MEAM (force field) gives 2H-aluminum nitride (-1% isotropic strain within the (0001) plane) a strain energy per atom of 2.398 meV atom⁻¹ and a mean in-plane stress σ_∥ (positive = tensile) of -3.745 GPa.
optB88-vdW gives zinc-blende SiGe in F-43m (-0.8% biaxial strain in the (001) plane) a strain energy per atom of 1.282 meV atom⁻¹ and a mean in-plane stress σ_∥ (positive = tensile) of -1.173 GPa.
PET-OMat-S+D3(BJ) (machine-learned potential) gives tetragonal perovskite barium titanate (+1.6% biaxial (110) strain at constant perpendicular cell length) a strain energy per atom of 5.864 meV atom⁻¹ and a mean in-plane stress σ_∥ (positive = tensile) of 4.282 GPa.
PET-MAD-S 1.6 (machine-learned potential) predicts that CoPdOS in R3m (-2% isotropic strain within the (11-20) plane) has a strain energy per atom of 11.55 meV atom⁻¹ and a mean in-plane stress σ_∥ (positive = tensile) of -7.476 GPa.
DFT (PBE) gives Hg2Cd4SeS5 in P3m1 (+3% isotropic strain within the (11-20) plane) a strain energy per atom of 12.07 meV atom⁻¹ and a mean in-plane stress σ_∥ (positive = tensile) of 2.333 GPa.
MEAM (force field) predicts that Cu4Ni in C2/m (+1% isotropic strain within the (100) plane) has a strain energy per atom of 1.710 meV atom⁻¹ and a mean in-plane stress σ_∥ (positive = tensile) of 2.342 GPa.
DFT (PBE) gives AgNaCl2 in P4/mmm (+0.8% isotropic strain within the (110) plane) a strain energy per atom of 0.479 meV atom⁻¹ and a mean in-plane stress σ_∥ (positive = tensile) of 0.411 GPa.
PET-MAD-S 1.6+D3(BJ) (machine-learned potential) predicts that AlGaAsSb in R3m (+2% isotropic strain within the (0001) plane) has a strain energy per atom of 8.166 meV atom⁻¹ and a mean in-plane stress σ_∥ (positive = tensile) of 2.519 GPa.
MACE-MPA-0 (machine-learned potential) predicts that TaNbCN in P-6 (+1.5% biaxial strain in the (11-20) plane) has a strain energy per atom of 5.861 meV atom⁻¹ and a mean in-plane stress σ_∥ (positive = tensile) of 5.219 GPa.
DFT (PBEsol) gives B4As3Sb in Cm (-3% biaxial strain in the (001) plane, other dimensions held) a strain energy per atom of 29.64 meV atom⁻¹ and a mean in-plane stress σ_∥ (positive = tensile) of -11.42 GPa.
PET-MAD-S 1.6 (machine-learned potential) gives Al2GaN3 in P3m1 (+0.5% isotropic strain within the (0001) plane) a strain energy per atom of 0.727 meV atom⁻¹ and a mean in-plane stress σ_∥ (positive = tensile) of 2.150 GPa.
PET-OMat-S (machine-learned potential) predicts that InAlN2 in P3m1 (-4.5% uniaxial strain along [0001]) has a strain energy per atom of 23.08 meV atom⁻¹ and a stress along the uniaxial loading direction (positive for tension) of -11.69 GPa.
DFT (PBEsol) gives a 2D form of GeSc2S2Te2 (ε_biax = +2% in plane) a strain energy per atom of 6.535 meV atom⁻¹ and an avg. in-plane σ_2D (tension > 0) of 2.988 N/m.
GFN1-xTB (tight binding) gives zinc blende gallium arsenide (-1% [001] uniaxial strain) a strain energy per atom of 0.399 meV atom⁻¹ and a stress along the uniaxial loading direction (positive for tension) of -0.535 GPa.
MACE-MPA-0 (machine-learned potential) gives Mg4SSeTe2 in P-42m (+1% isotropic strain within the (001) plane) a strain energy per atom of 0.827 meV atom⁻¹ and a mean in-plane stress σ_∥ (positive = tensile) of 0.441 GPa.
SevenNet-0 (machine-learned potential) predicts that WMo3N4 in P-6m2 (+3% uniaxial strain along [1-100]) has a strain energy per atom of 7.797 meV atom⁻¹ and a stress along the uniaxial loading direction (positive for tension) of 8.254 GPa.